formula, symmetry, case, functional, remark, result
4H-CSi, -, "vacancy-F pair (V_C–F_C), 4H polytype, charge +2, spin 1/2, on the quasi-cubic site of C and the quasi-cubic site of C, about C1 symmetry, nucleus: F with 2 Si at 1.88 to 1.90 Å, part of the defect, 3.73 Å from the atom with the most spin", PBEsol on HSE06 geometries, "rough, as it's sensitive to the k-mesh; in a test radical the isotropic part was over 25% off the all-electron value", isotropic ¹⁹F hyperfine coupling a -25.8 MHz; axial ¹⁹F hyperfine coupling b (A∥ = a + 2b) 1.87 MHz
low quartz (O2Si), -, "H-F pair (H_i–F_O), charge +1, spin 1/2, about C1 symmetry, nucleus: F with 2 Si at 1.73 to 1.79 Å, part of the defect, 3.77 Å from the atom with the most spin", DD-PBE0 on HSE06 geometries, this charge is never the stable one, isotropic ¹⁹F hyperfine coupling a 0.91 MHz; axial ¹⁹F hyperfine coupling b (A∥ = a + 2b) 1.36 MHz; net spin on the atom (in its Voronoi cell) 0.000 electrons
GaInO4Zn, "P2/m, monoclinic", "F-Sn pair (F_i–Sn_Ga), Ga and Zn ordered in rows, charge +1, spin 1/2, about Cs symmetry, nucleus: F with 2 Zn at 1.95 Å and 1 Sn at 2.07 Å, part of the defect, 2.29 Å from the atom with the most spin", r²SCAN on HSE06 geometries, in a test radical the isotropic part was over 25% off the all-electron value, isotropic ¹⁹F hyperfine coupling a 106 MHz; axial ¹⁹F hyperfine coupling b (A∥ = a + 2b) 48.1 MHz
monoclinic HfO2, -, "N-F pair (N_i–F_O), charge +1, spin 1/2, on the O site with 3 Hf at a mean 2.08 Å, about C1 symmetry, nucleus: F with 3 Hf at 2.15 to 2.26 Å and 1 O at 2.45 Å, part of the defect, 2.54 Å from the atom with the most spin", r²SCAN on HSE06 geometries, this charge is never the stable one; in a test radical the isotropic part was over 25% off the all-electron value, isotropic ¹⁹F hyperfine coupling a -0.56 MHz; axial ¹⁹F hyperfine coupling b (A∥ = a + 2b) 6.62 MHz